Simulation summary

SiO2 on (001) silicon under 1.5% in-plane biaxial compression, Si atom (bonded to 1 O at 1.66 Å and 3 Si at 2.28 to 2.54 Å; 1.3 Å from the defect's centre; 0.9 Å into the Si from the interface) at an O vacancy (charge 0; 0.4 Å into the Si from the interface) in a stack by HSE06 ΔSCF (remark: atoms' shifts narrowly missed their lab check; one small model of the interface; the frozen core made Si's shifts 12% too large in test molecules) -> Si 2p core-level shift relative to the mean binding energy inside defect-free Si 0.87 eV
alpha-quartz SiO2, substitutional F on the O site, μ_tot(q = 0) = 1 μB, μ_tot(q = -1) = 0 μB, q = -1 in a metastable atomic configuration by HISS (remark: one charge is never the lowest (negative U); this method missed its lab check) -> transition level ε(-/0) measured from the VBM 6.89 eV, transition level ε(-/0) measured down from the CBM 2.08 eV
gas-phase reaction InCl3(OMe2) → InCl3 + Me2O by ωB97M(2)//PBE0-D3(BJ) (remark: this method missed its lab check) -> bond strength as the dissociation enthalpy at T = 298 K 102.1 kJ/mol
gas-phase reaction SbH2Cl → SbH2 + Cl by a collision-limit estimate on ωB97M-V//PBE0-D3(BJ) (remark: not checked against measurements) -> upper limit of log10 k∞ (k∞ in s⁻¹) at 200 °C -18.7, upper limit of log10 k∞ (k∞ in s⁻¹) at 300 °C -12.6, upper limit of log10 k∞ (k∞ in s⁻¹) at 400 °C -8.4
amorphous In-Ga-O (In:Ga = 1:1) containing one interstitial N2 molecule, at a site beside a void where it rests at charge 0 as an N2 molecule, with N bonded to In at 2.44 Å, and N bonded to In at 2.47 Å, Fermi level at the conduction band minimum, against N2 gas by DD-PBE0 (remark: a learned potential made the glass; not checked against measurements; without dispersion; one site in one model; includes a lasting rearrangement of the glass) -> E^f (q = 0) 2.29 eV
bond-breaking step MoO2Cl2* → MoOCl2* + O* on oxygen-precovered molybdenum (321), 10.8 O nm⁻², slab area 1.11 × 10⁻¹⁴ cm² per cell by rev-vdW-DF2 (remark: this method missed its lab check on clean surfaces' barriers; the barrier may be far too high, as the path may not begin at the reactant's lowest pose; the saddle has no imaginary mode on a rigid slab; the layer rearranges into a higher form than its reference, and a lower one may exist; an earlier saddle may be higher) -> apparent activation energy relative to the gas-phase reactant -1.87 eV, transition-state destabilization relative to the clean surface, both energies referenced to the gas (positive = less stable) 4.02 eV
SiN on the (111) surface of iridium by RPBE//rev-vdW-DF2 (remark: the same calculation in rev-vdW-DF2 missed its lab check) -> formation energy relative to NH3(g), SiH4(g) and H2(g) 0.32 eV
the aqueous conversion of [Co(C3H2O4)(H2O)4] (octahedral, quartet, ligand bound by 2 carboxyl O) to [Co(C3H2O4)(H2O)5] (octahedral, quartet, ligand bound by 1 carboxyl O), balanced by liquid water; ligand, in any protonation state: malonate by r2SCAN-D4/SMD//B3LYP-D4 with no outer waters (remark: not checked against measurements) -> standard ΔG at 25 °C 16.9 kJ/mol